Computed values

| crystal | symmetry | system | theory | average oxygen 1s XPS binding energy (initial-state estimate) [eV] | largest initial-state O 1s core-level shift between any two sites [eV] |
|---|---|---|---|---|---|
| Sr6HfO8 | Fm-3m | element: O | r2SCAN, initial state alone | 525.69 | 0.06 |
| WO3 | P2_1/c | element: O | r2SCAN, initial state alone | 527.03 | 0.20 |